Calculated properties

compound  symmetry  functional  remark  highest Γ-point phonon frequency [cm^-1]
Ba2GaTaO6  Fm-3m, No. 225  r2SCAN  without LO-TO splitting  789